DFT results

Calculations on the (10-11) surface of K2Pd3Ge (R-3m) with DFT (r2SCAN) yield a γ$_{surf}$ of 0.4 J m⁻².